Task: estimate the RPBE//rev-vdW-DF2 result for the reaction Rh(CH2CHCH2)3* → Rh(CH2CHCH2)2(CH2CHCH)* + H* on Rh(211) precovered with 11.2 H per nm² (1.78 nm² cell) (remark: only an estimate, as no saddle converged).
Answer: E$_{TS}$(covered) − E$_{TS}$(clean), both relative to the gas phase 1.87 eV

Task: estimate the optB88-vdW//rev-vdW-DF2 result for Mo((CH$_{3}$)$_{3}$CN)2Cl$_{2}$(ads) → Mo((CH$_{3}$)$_{3}$CN)Cl$_{2}$(ads) + (CH$_{3}$)$_{3}$CN(ads) on the Mo(110) surface precovered with 11.4 Si atoms per nm² (surface cell area 1.75 nm²) (remark: the same calculation in rev-vdW-DF2 missed its lab check on clean surfaces' barriers; the barrier may be too high, as the path starts above the reactants' lowest state; the surface itself rearranges; the clean surface was searched harder than the layer).
Answer: E$_{TS}$(covered) − E$_{TS}$(clean), both relative to the gas phase 3.46 eV

Task: estimate the RPBE//rev-vdW-DF2 result for the reaction CH3OH* → CH2OH* + H* on Ru(0001) precovered with 1.3 (Cp) per nm² (1.59 nm² cell) (remark: the clean surface's cell may differ in width).
Answer: E$_{TS}$(covered) − E$_{TS}$(clean), both relative to the gas phase 0.19 eV